{"formula": "abstraction MoCl4(g) + CH3(g) → MoCl3(g) + CH3Cl(g)", "xc": "ωB97X-D3(BJ)", "activation entropy at 298 K and 1 bar (from separated reactants, quartet path) [J/(mol K)]": -116.0, "zero-point contribution to the activation enthalpy (from separated reactants, quartet path) [kJ/mol]": 10.4}